Calculated properties

Pt (platinum); GGA-PBEsol (remark: doubtful); density of states within about 0.4 eV of the Fermi level: 1.479 states/eV per atom
MnFeNi (P3m1), Cr_Fe, doped with 25% chromium; DFT-LDA; density of states within about 0.4 eV of the Fermi level: 1.306 states/eV per atom
TaCu (R-3m), Cu_Ta⁰, cell size N_atoms = 32; GGA-PBEsol; density of states within about 0.4 eV of the Fermi level: 0.728 states/eV per atom
SnGe2 (P3m1), P substituting for Ge (next to 3 Ge and 1 Sn), 1 in 16; GGA-PBEsol; density of states within about 0.4 eV of the Fermi level: 0.148 states/eV per atom
Co2SiO4 (I41/amd), Ga substituting for Si, 1 in 4; GGA-PBE; density of states within about 0.4 eV of the Fermi level: 0.628 states/eV per atom; spin polarisation near the Fermi level: -91.05 %; net spin moment of the cell: 25 μB; largest spin moment on one atom: 2.566 μB
Mn₂IrPt (C2/m); r²SCAN (remark: not the ground state); density of states within about 0.4 eV of the Fermi level: 0.839 states/eV per atom; spin polarisation near the Fermi level: 33.16 %; largest spin moment on one atom: 3.421 μB
B2 ruthenium monoaluminide, Au_Ru, 1 out of 16; LAK (remark: doubtful); density of states within about 0.4 eV of the Fermi level: 0.588 states/eV per atom
Si₄Ge₃C (P-43m), Ge_C⁰, cell size N_atoms = 32; GFN1-xTB (tight binding); density of states within about 0.4 eV of the Fermi level: 0.110 states/eV per atom
Si₃C (R3m), As_Si (next to 3 C), 1 out of 21; GFN1-xTB (tight binding); density of states within about 0.4 eV of the Fermi level: 0.201 states/eV per atom
NbWS₄ (P-6m2), Cl_S (next to 3 Nb), 1 out of 16; DFT-LDA; density of states within about 0.4 eV of the Fermi level: 0.277 states/eV per atom
Hf₂Ta₂TiSe₁₀ (P3m1), V_Se⁰ (site 9 of 10), cell size N_atoms = 45; PBE+D3(BJ); density of states within about 0.4 eV of the Fermi level: 0.362 states/eV per atom
KSnO3 (P4mm), Pb substituting for Sn, 25% Pb; r²SCAN (remark: doubtful); density of states within about 0.4 eV of the Fermi level: 0.745 states/eV per atom
Ba2HfTaO6 (P4/mmm), Cl substituting for O (next to 1 Hf and 1 Ta), 1 in 18; GGA-PBE; density of states within about 0.4 eV of the Fermi level: 0.204 states/eV per atom
Li₃Ag (P6₃/mmc), Pd_Ag, doped with 16.7% palladium; GGA-PBE; density of states within about 0.4 eV of the Fermi level: 0.355 states/eV per atom
MnNi2Al (Fm-3m); WC; density of states within about 0.4 eV of the Fermi level: 0.691 states/eV per atom; spin polarisation near the Fermi level: -31.73 %; largest spin moment on one atom: 3.199 μB
TaWCN (Pmm2), Nb_Ta, doped with 12.5% niobium; GGA-PBE; density of states within about 0.4 eV of the Fermi level: 0.105 states/eV per atom
ordered Sn₀.₂₅Si₀.₇₅ (P-6m2), In_Si (next to 4 Si), 1 out of 24; GGA-PBE (remark: doubtful: the k-mesh, or the interpolation on it, may be too coarse); density of states within about 0.4 eV of the Fermi level: 0.107 states/eV per atom
BaAg₅ (P6/mmm), with -0.8% equibiaxial strain applied parallel to (0001); GGA-PBEsol; density of states within about 0.4 eV of the Fermi level: 0.441 states/eV per atom
LiVO₂ (P4/mmm), Pd_Li, 1 out of 8; rev-vdW-DF2; density of states within about 0.4 eV of the Fermi level: 0.575 states/eV per atom; net spin moment of the cell: 0.003 μB; largest spin moment on one atom: 1.455 μB
WMoN2 (P63/mmc), neutral O interstitial, 32-atom cell; GGA-PBEsol; density of states within about 0.4 eV of the Fermi level: 0.341 states/eV per atom
Hf₄Ti₄Si₅ (Cmmm); GGA-PBE; density of states within about 0.4 eV of the Fermi level: 0.846 states/eV per atom
IrTe2 (P-3m1), Si substituting for Ir, 1 in 9; DFT-LDA; density of states within about 0.4 eV of the Fermi level: 0.475 states/eV per atom
TiN (titanium mononitride), C_N, 1 out of 16; revTPSS; density of states within about 0.4 eV of the Fermi level: 0.395 states/eV per atom
ordered Ti₂In₀.₅Al₀.₅C (P-6m2), B_C, 1 out of 8; GGA-PBEsol; density of states within about 0.4 eV of the Fermi level: 0.401 states/eV per atom
C15 ZrMo2 (Fd-3m); AM05; density of states within about 0.4 eV of the Fermi level: 0.645 states/eV per atom
Ti₃NbAl₂C₂ (P3m1), F_C (next to 3 Nb and 3 Ti), 1 out of 8; GGA-PBE; density of states within about 0.4 eV of the Fermi level: 0.439 states/eV per atom
PtNi₂Al₃ (Cmmm), Ga_Al (14-fold site), doped with 16.7% gallium; GGA-PBEsol; density of states within about 0.4 eV of the Fermi level: 0.381 states/eV per atom
Au₅CuSn₆ (C2/m); GGA-PBEsol; density of states within about 0.4 eV of the Fermi level: 0.385 states/eV per atom
MgCu₂ZrC₂ (P4/mmm); RPBE; density of states within about 0.4 eV of the Fermi level: 0.476 states/eV per atom
VMnB (Fmmm); DFT-LDA; density of states within about 0.4 eV of the Fermi level: 0.891 states/eV per atom; spin polarisation near the Fermi level: 3.54 %; largest spin moment on one atom: 0.494 μB
ZrCl₃ (zirconium(III) chloride) (P6₃/mcm); DFT-LDA (remark: doubtful); density of states within about 0.4 eV of the Fermi level: 0.293 states/eV per atom
Ta₂VN₃ (P-6), with -2.25% equibiaxial strain applied parallel to (0001); GGA-PBE (remark: doubtful); density of states within about 0.4 eV of the Fermi level: 0.210 states/eV per atom